Simulation summary

formula	space group	method	K0 [GPa]
CCo₄Fe₂Ge₂	I4/mmm, no. 139	r²SCAN	188